DFT results

We ran transition-state theory on r²SCAN+rVV10 on the reaction Ru(chd)(CO)3 → Ru(chd)(CO)3* (between the inhibitors; Ru(chd)(CO)3 = tricarbonyl(1,3-cyclohexadiene)ruthenium) at a full inhibitor layer of pyridine (bound by pyridine → pyridine*; 2.5 per nm²) on clean Ru(0001) (at a gas pressure of 10 Pa, in a 1.57 nm² simulation cell) (remark: not checked against measurements; from a constrained structure, not a true saddle; the inhibitors move aside, over an unknown barrier; the top may be a constrained point on the way into the layer; with estimated vibrations) and found that its Arrhenius activation energy of the reaction from the adsorbed state (250 °C) is 1.02 eV, its log10 of the prefactor of the reaction from the adsorbed state in s⁻¹ (250 °C) is 10.6, its log10 of the rate constant of the reaction from the adsorbed state in s⁻¹ (250 °C) is 0.8, its log10 of the reverse rate constant in s⁻¹ (250 °C) is -17.6 and its log10 of the reaction probability per collision (250 °C) is -11.4. When the reaction HfCp2Me2 → Hf(C5H5)2Me* + Me* (HfCp2Me2 = bis(cyclopentadienyl)dimethylhafnium) at a full inhibitor layer of (dimethylamino)trimethylsilane (bound by SiMe3(NMe2) → SiC5H14N* + ½ H2; 2.0 per nm²) on clean W(110) (at a gas pressure of 10 Pa, in a 1.48 nm² simulation cell) is calculated with transition-state theory on r²SCAN+rVV10 (remark: not checked against measurements; the inhibitors move aside, over an unknown barrier; with estimated vibrations), the Arrhenius activation energy of the reaction from the adsorbed state (250 °C) is 1.74 eV, the log10 of the prefactor of the reaction from the adsorbed state in s⁻¹ (250 °C) is 10.0, the log10 of the rate constant of the reaction from the adsorbed state in s⁻¹ (250 °C) is -6.8 and the log10 of the forward rate per site in s⁻¹, ignoring the reverse reaction (250 °C) is -15.3.